First-principles data

r2SCAN meta-GGA run on Ca2NF [I41/amd] finished: average Bader volume of Ca = 12.7 Å³, average Bader volume of N = 20.5 Å³, average Bader volume of F = 15.3 Å³
r²SCAN+U run on Na2MnO2 [C2/c] finished: average Bader volume of Na = 8.6 Å³, average Bader volume of Mn = 13.1 Å³, average Bader volume of O = 18.1 Å³
r2SCAN meta-GGA run on Ca3Ga2 [Immm] finished: average Bader volume of Ca = 16.8 Å³, average Bader volume of Ga = 42.5 Å³
r²SCAN+rVV10 run on Rb2K3US6 [C2/m] finished: average Bader volume of Rb = 27.9 Å³, average Bader volume of K = 22.8 Å³, average Bader volume of U = 17.4 Å³, average Bader volume of S = 36.9 Å³
r2SCAN meta-GGA run on Pd3Pb2Se2 [R-3m] finished: average Bader volume of Pd = 18.4 Å³, average Bader volume of Pb = 23.8 Å³, average Bader volume of Se = 24.6 Å³
r2SCAN meta-GGA run on Y6Pd2Zn [Immm] finished: average Bader volume of Y = 22.2 Å³, average Bader volume of Pd = 31.9 Å³, average Bader volume of Zn = 38.2 Å³
r2SCAN meta-GGA run on Ce6CO5 [C2/m] finished: average Bader volume of Ce = 19.4 Å³, average Bader volume of C = 16.3 Å³, average Bader volume of O = 12.4 Å³
r2SCAN meta-GGA run on NbVMn2 [Pmma] finished: average Bader volume of Nb = 15.6 Å³, average Bader volume of V = 12.0 Å³, average Bader volume of Mn = 14.9 Å³
r2SCAN meta-GGA run on Rh2PdSi2 [P4/mbm] finished: average Bader volume of Rh = 15.6 Å³, average Bader volume of Pd = 15.7 Å³, average Bader volume of Si = 9.9 Å³
r2SCAN meta-GGA run on BaAu3Al2 [Cmcm] finished: average Bader volume of Ba = 26.8 Å³, average Bader volume of Au = 29.4 Å³, average Bader volume of Al = 7.7 Å³
r2SCAN meta-GGA run on Mg3Ag4Ga [I4/mmm] finished: average Bader volume of Mg = 6.1 Å³, average Bader volume of Ag = 26.0 Å³, average Bader volume of Ga = 17.5 Å³
r2SCAN meta-GGA run on ordered CaMg0.5Zn3.5 [P-4m2] finished: average Bader volume of Ca = 14.8 Å³, average Bader volume of Mg = 7.8 Å³, average Bader volume of Zn = 22.3 Å³
r²SCAN+rVV10 run on LiScGeS3 [P21/m] finished: average Bader volume of Li = 3.7 Å³, average Bader volume of Sc = 9.8 Å³, average Bader volume of Ge = 18.5 Å³, average Bader volume of S = 28.5 Å³
r2SCAN meta-GGA run on Ag3Au4 [I4/mmm] finished: average Bader volume of Ag = 16.0 Å³, average Bader volume of Au = 18.8 Å³
r²SCAN+U run on Ti2WO6 [C2/m] finished: average Bader volume of Ti = 6.8 Å³, average Bader volume of W = 11.1 Å³, average Bader volume of O = 11.9 Å³
r2SCAN meta-GGA run on body-centered orthorhombic BeH2 finished: average Bader volume of Be = 2.0 Å³, average Bader volume of H = 10.7 Å³
r2SCAN meta-GGA run on SrCa2Cu2Si2 [R-3m] finished: average Bader volume of Sr = 19.7 Å³, average Bader volume of Ca = 16.4 Å³, average Bader volume of Cu = 22.2 Å³, average Bader volume of Si = 32.6 Å³
r2SCAN meta-GGA run on BaMg2InGa [I4mm] finished: average Bader volume of Ba = 29.7 Å³, average Bader volume of Mg = 10.2 Å³, average Bader volume of In = 46.5 Å³, average Bader volume of Ga = 42.5 Å³
r²SCAN+rVV10 run on NdScSb [I4/mmm] finished: average Bader volume of Nd = 24.6 Å³, average Bader volume of Sc = 17.1 Å³, average Bader volume of Sb = 40.0 Å³
r2SCAN meta-GGA run on BaMgRh [P4/nmm] finished: average Bader volume of Ba = 31.3 Å³, average Bader volume of Mg = 7.1 Å³, average Bader volume of Rh = 40.4 Å³
r²SCAN+rVV10 run on LaZnBi2 [P4/nmm] finished: average Bader volume of La = 23.9 Å³, average Bader volume of Zn = 18.3 Å³, average Bader volume of Bi = 34.3 Å³
r2SCAN meta-GGA run on CaPd2Zn4 [P42/mnm] finished: average Bader volume of Ca = 13.7 Å³, average Bader volume of Pd = 22.5 Å³, average Bader volume of Zn = 14.7 Å³
r²SCAN+U run on Sr2ZnNi2(PO4)4 [P1] finished: average Bader volume of Sr = 16.9 Å³, average Bader volume of Zn = 10.1 Å³, average Bader volume of Ni = 8.4 Å³, average Bader volume of P = 2.8 Å³, average Bader volume of O = 14.4 Å³
r2SCAN meta-GGA run on MgRh4Sn3 [I4/mmm] finished: average Bader volume of Mg = 5.3 Å³, average Bader volume of Rh = 19.0 Å³, average Bader volume of Sn = 16.3 Å³